DFT results

Crystal, Symmetry, Case, Method, Dilatation ΔV/V [%]
rhombohedral MoTiCSi, R3m, P = 6 GPa, r2SCAN, -3.033